First-principles data

formula & symmetry & case & theory & result \\
\hline
TaHfVN$_{3}$ & P-6 & - & PBEsol+DMFT & largest lasting moment of a d shell in the paramagnet 0.182 μB; largest instantaneous moment of a d shell 1.715 μB; mass enhancement of the quasiparticles 1.185 \\
2H-MoTe$_{2}$ & - & applied [11-20]–[0001] shear of +3.6% & PBEsol+DMFT & largest lasting moment of a d shell in the paramagnet 0.012 μB; largest instantaneous moment of a d shell 1.786 μB \\
orthorhombic V$_{2}$O$_{5}$ & Pmmn & applied [010]–[100] shear of +2.25% & PBEsol+DMFT & largest lasting moment of a d shell in the paramagnet 0.039 μB; largest instantaneous moment of a d shell 1.461 μB \\
VSn$_{2}$Se$_{4}$Te$_{2}$ & C2/m & lattice parameters set to VPt$_{2}$Se$_{4}$Te$_{2}$ values & PBEsol+DMFT & largest lasting moment of a d shell in the paramagnet 1.939 μB; largest instantaneous moment of a d shell 2.490 μB; mass enhancement of the quasiparticles 2.769 \\
Hf2CrIn & P4/mmm & - & PBEsol+DMFT & largest lasting moment of a d shell in the paramagnet 0.348 μB; largest instantaneous moment of a d shell 1.880 μB; mass enhancement of the quasiparticles 1.210 \\
Re$_{2}$CoGa & F-43m & lattice parameters set to Mn$_{2}$CoGa values & PBEsol+DMFT & largest lasting moment of a d shell in the paramagnet 0.740 μB; largest instantaneous moment of a d shell 1.537 μB; mass enhancement of the quasiparticles 1.870 \\
Cs$_{2}$PdS$_{2}$ & Immm & - & PBEsol+DMFT & largest lasting moment of a d shell in the paramagnet 0.000 μB; largest instantaneous moment of a d shell 0.788 μB \\
InMnGaF6 & P312 & -1.5% biaxial strain in the (0001) plane & PBEsol+DMFT & largest lasting moment of a d shell in the paramagnet 4.917 μB; largest instantaneous moment of a d shell 4.926 μB \\
TiNb$_{2}$N$_{3}$ & P6$_{3}$mc & - & PBEsol+DMFT & largest lasting moment of a d shell in the paramagnet 0.126 μB; largest instantaneous moment of a d shell 1.664 μB; mass enhancement of the quasiparticles 1.108 \\
BaRu$_{2}$C$_{2}$ & I4/mmm & lattice parameters set to BaFe$_{2}$C$_{2}$ values & PBEsol+DMFT & largest lasting moment of a d shell in the paramagnet 0.116 μB; largest instantaneous moment of a d shell 1.513 μB; mass enhancement of the quasiparticles 1.125 \\
TaNbGe2Si2 & C2/m & - & PBEsol+DMFT & largest lasting moment of a d shell in the paramagnet 0.092 μB; largest instantaneous moment of a d shell 1.725 μB; mass enhancement of the quasiparticles 1.037 \\
LuMn$_{2}$Si$_{2}$ & I4/mmm & - & PBEsol+DMFT & largest lasting moment of a d shell in the paramagnet 1.721 μB; largest instantaneous moment of a d shell 2.476 μB \\
Ti$_{3}$Cr$_{2}$Si$_{2}$C$_{7}$ & R3m & - & PBEsol+DMFT & largest lasting moment of a d shell in the paramagnet 1.403 μB; largest instantaneous moment of a d shell 2.260 μB; mass enhancement of the quasiparticles 2.661 \\
Au3VSe4 & P-43m & - & PBEsol+DMFT & largest lasting moment of a d shell in the paramagnet 0.123 μB; largest instantaneous moment of a d shell 1.796 μB \\
ScMnAsO & P4/nmm & +1% biaxial strain in the (001) plane, other dimensions held & PBEsol+DMFT & largest lasting moment of a d shell in the paramagnet 3.298 μB; largest instantaneous moment of a d shell 3.515 μB \\
LaTiRh$_{2}$Zn & I-4m2 & - & PBEsol+DMFT & largest lasting moment of a d shell in the paramagnet 0.162 μB; largest instantaneous moment of a d shell 1.606 μB; mass enhancement of the quasiparticles 1.115 \\
Ti$_{2}$TaW$_{5}$ & C2/m & (001) in-plane biaxial strain of +3% & PBEsol+DMFT & largest lasting moment of a d shell in the paramagnet 0.137 μB; largest instantaneous moment of a d shell 1.593 μB; mass enhancement of the quasiparticles 1.063 \\
OsRuAs$_{4}$ & P2/m & - & PBEsol+DMFT & largest lasting moment of a d shell in the paramagnet 0.000 μB; largest instantaneous moment of a d shell 1.418 μB \\
LaCo$_{2}$SnSi & I4mm & - & PBEsol+DMFT & largest lasting moment of a d shell in the paramagnet 0.241 μB; largest instantaneous moment of a d shell 1.420 μB; mass enhancement of the quasiparticles 1.363 \\
Mn$_{3}$FeNi$_{2}$Ge$_{2}$ & Fmmm & - & PBEsol+DMFT & largest lasting moment of a d shell in the paramagnet 2.962 μB; largest instantaneous moment of a d shell 3.260 μB \\
LaCo$_{3}$Pd$_{2}$ & Cmmm & - & PBEsol+DMFT & largest lasting moment of a d shell in the paramagnet 1.224 μB; largest instantaneous moment of a d shell 1.727 μB; mass enhancement of the quasiparticles 3.395 \\
FeSi & P6$_{3}$/mmc & - & PBEsol+DMFT & largest lasting moment of a d shell in the paramagnet 1.020 μB; largest instantaneous moment of a d shell 1.908 μB; mass enhancement of the quasiparticles 2.462 \\
LaTiNiAs2 & I-4m2 & - & PBEsol+DMFT & largest lasting moment of a d shell in the paramagnet 0.221 μB; largest instantaneous moment of a d shell 1.623 μB; mass enhancement of the quasiparticles 1.187 \\
Ni$_{2}$Ga$_{2}$Sn & P-3m1 & (0001) in-plane biaxial strain of -1.5% & PBEsol+DMFT & largest lasting moment of a d shell in the paramagnet 0.024 μB; largest instantaneous moment of a d shell 0.947 μB; mass enhancement of the quasiparticles 1.115 \\